First-principles data

We ran r²SCAN+rVV10 on Cu2ReCl6 [#148] and found that its shear modulus is 12 GPa and its Young's modulus is 31 GPa.
We ran r²SCANh on Ca7NiGa16Se16S16 [#3] and found that its magnetization M is 0.00 μ_B/atom.
When Mg3Ni2 [P4132] is calculated with DFT-r2SCAN, the density ρ is 4.13 g/cm^3, the formation energy ΔE_cp relative to the most competing phases is 99 meV/atom, the E_coh is 2.92 eV atom⁻¹ and the density of states at the Fermi energy is 0.64 per eV per atom.
When TiNb2O6(100) [#136] is calculated with DFT-r2SCAN (remark: on (100), N next to Ti, H to O), the r2SCAN activation energy for NH3 dissociation from the gas phase is 0.28 eV, the activation barrier E_a for NH3(ads) dissociation calculated with the r2SCAN functional is 1.60 eV and the r2SCAN TS energy for NH3 dissociation relative to the gas-phase molecule and clean surface is 0.28 eV.
When GdO [#164] is calculated with r²SCAN+rVV10 (remark: the magnetic order is undecided), the magnetization M is 0.00 μ_B/atom.
When LaOs2B2(101) [#70] is calculated with r²SCAN+rVV10, the E_vac − E_F is 3.88 eV.
We ran DFT-r2SCAN on Ta2NiPt3 [#25] and found that its density ρ is 18.39 g/cm^3, its formation energy ΔE_cp relative to the most competing phases is 25 meV/atom, its E_coh is 6.94 eV atom⁻¹ and its density of states at the Fermi energy is 0.55 per eV per atom.
We ran r²SCAN+rVV10 on TaHO2 [#160] and found that its energy barrier for interlayer sliding is 2.27 meV/Å^2 and its sliding energy barrier (higher value if there are two interlayer gaps) is 2.27 meV/Å^2.
We ran DFT-r2SCAN on CsCu2VTe4 [#28] and found that its V/N is 35.7 Å³/atom.
When the (112) surface of Au7Zn [I4/mmm] is calculated with DFT-r2SCAN (remark: perhaps lowered by a distortion), the γ_surf is 0.92 J/m2.
When MgZnSnIrSbO8 [#4] is calculated with DFT-r2SCAN, the shear modulus is 43 GPa and the Young's modulus is 115 GPa.
When Ru3Cd [#164] is calculated with DFT-r2SCAN, the V/N is 14.9 Å³/atom.
We ran DFT-r2SCAN on Os3Si4P3(211) [#229] and found that its E_vac − E_F is 4.92 eV.
When Nb6AgBi [#200] is calculated with DFT-r2SCAN, the density ρ is 9.78 g/cm^3, the formation energy ΔE_cp relative to the most competing phases is 156 meV/atom, the E_coh is 5.34 eV atom⁻¹ and the density of states at the Fermi energy is 1.37 per eV per atom.
We ran r²SCAN+rVV10 on Sc2Te2Se [#15] and found that its V/N is 28.1 Å³/atom.
When hexagonal perovskite BaNiO3 is calculated with r²SCAN+U, the ⟨γ⟩_Wulff is 0.89 J/m2, the percentage area of the main crystallographic form in the equilibrium habit is 71 %, the flatness of the equilibrium crystal habit is 1, the elongation ratio of the Wulff shape is 2.43, the equilibrium crystal shape (ECS) sphericity Ψ is 0.85 and the formation energy ΔE_f for a 5 nm crystallite is -1.771 eV atom⁻¹.
We ran DFT-r2SCAN on TiAuIn [F-43m] and found that its formation enthalpy is -0.38 eV atom⁻¹.
When V3Cu4 [#67] is calculated with DFT-PBEsol, the incompressibility is 178 GPa.
We ran DFT-r2SCAN on Nb3Ni8Pd [#139] (element: Pd) and found that its surface energy γ of the lowest-energy face in its most stable termination is 2.18 J/m2, its electron work function for the energetically most favorable surface orientation and termination is 4.86 eV and its proportion of palladium on the lowest-energy crystal face as viewed from above is 80 %.
When CsCa2NH2 [#164] is calculated with r²SCAN+rVV10, the incompressibility is 40 GPa.
We ran DFT-r2SCAN on LiMnPtSn [#216] (elements: metals) and found that its energy cost of the most favourable interchange of two atoms of different species is 0.64 eV.
We ran DFT-r2SCAN on Na7Cu3HgP4 [P1] and found that its ε_∞ (r2SCAN) is 8.54.
We ran DFT-r2SCAN on CuPt3O4 [Pmmm] and found that its theoretical E_gap is 0.00 eV.
We ran DFT-r2SCAN on Th2ZrO6 [#71] and found that its incompressibility is 213 GPa.
We ran DFT-r2SCAN on LuRh2Cd2 [#139] and found that its shear modulus is 44 GPa and its Young's modulus is 116 GPa.
When Zr3AlSi5(021) [#63] is calculated with DFT-r2SCAN, the E_vac − E_F is 4.64 eV.
We ran DFT-r2SCAN on Zr2Ti5Al13(100) [#123] and found that its γ_surf is 1.72 J/m2.
When TiTaPb [#129] is calculated with DFT-r2SCAN, the density ρ is 10.97 g/cm^3, the formation energy ΔE_cp relative to the most competing phases is 125 meV/atom, the E_coh is 5.08 eV atom⁻¹ and the density of states at the Fermi energy is 1.01 per eV per atom.
We ran DFT-r2SCAN on Ca15Rh(O2)16 [#5] and found that its density ρ is 3.39 g/cm^3, its formation energy ΔE_cp relative to the most competing phases is 136 meV/atom and its E_coh is 4.62 eV atom⁻¹.
We ran DFT-r2SCAN on Mn3N(010) [#65] and found that its γ_surf is 0.91 J/m2.
When HgInAsSe [#160] is calculated with r²SCAN+rVV10, the formation enthalpy is -0.32 eV atom⁻¹.
When RbGa3Te4 [#8] is calculated with DFT-HSE06, the theoretical minimum direct energy gap is 1.54 eV.